Formula & Symmetry & Functional & Remark & ΔE_mix vs. Pm Zr₂SSe₂Te and Pm Hf₂SSe₂Te [meV/atom] \\
\hline
Hf₃ZrS₂Se₄Te₂ & Cm, monoclinic & PET-OMat-S (machine-learned potential) & doubtful: it includes the strain energy of another functional's geometry & 1.086 \\